DFT results

GGA-PBEsol gives ZnCd2S3 [Cmc21] a maximum zone-centre vibrational frequency of the computational cell of 315.3 cm-1.
PET-OMat-S (machine-learned potential) gives WHfSi [P4/nmm] a maximum zone-centre vibrational frequency of the computational cell of 363.0 cm-1.